Q: What does LDA give for CsLiHgTe2 [I-4m2]?
A: The elastic Debye temperature is 155.0 K.

Task: estimate the r2SCAN result for Al5Te6 [C2/m].
Answer: elastic Debye temperature 274.9 K

Q: What does PBEsol give for ZnAl2SnN4 [I-42m]?
A: The elastic Debye temperature is 604.3 K.

Task: estimate the r2SCAN+rVV10 result for rock-salt SnSe.
Answer: elastic Debye temperature 256.3 K
In experiments on SnSe (Pnma), the Debye temperature is 141 K (from elastic constants, ultrasonic pulse echo).

Q: What does PBEsol give for NaScTe2 [R-3m]?
A: The elastic Debye temperature is 227.8 K.

Task: estimate the PBEsol+D3(BJ) result for GaBAs2 [P-4m2].
Answer: elastic Debye temperature 444.2 K

Q: What does PBEsol give for TaWC2 [Imm2]?
A: The elastic Debye temperature is 563.0 K.

Q: What does r2SCAN give for Hf3AlP [Cmcm]?
A: The elastic Debye temperature is 299.1 K.

Task: estimate the SevenNet-l3i5 (machine-learned potential) result for LaAuCu2 [R3m].
Answer: elastic Debye temperature 184.9 K

Task: estimate the HISS result for HfWTi2Si4 [Pmm2].
Answer: elastic Debye temperature 438.2 K

Task: estimate the r2SCAN result for TaRu3 [I4/mmm] (fixed TaAl3 cell).
Answer: elastic Debye temperature 372.3 K

Task: estimate the r2SCAN result for RbKGe2H6 [Pm].
Answer: elastic Debye temperature 215.8 K

Task: estimate the BEEF-vdW result for PdTl2F6 [P-3m1].
Answer: elastic Debye temperature 117.6 K

Task: estimate the PBEsol result for Co2P [I4/mmm].
Answer: elastic Debye temperature 601.4 K

Q: What does PBEsol give for BaAuSn [P-6m2]?
A: The elastic Debye temperature is 166.0 K.

Q: What does PBEsol give for BaN6 [P21/m]?
A: The elastic Debye temperature is 260.9 K.